DFT results

| crystal | system | functional | remark | ground-state Si partial charge from intrinsic atomic orbitals [e] |
|---|---|---|---|---|
| SiO₂/Si(001) | Si atom (bonded to 1 H at 1.49 Å, 1 O at 1.64 Å and 2 Si at 2.33 Å; 1.2 Å into the Si from the interface) in a stack | HSE06 | one small model of the interface | 0.69 |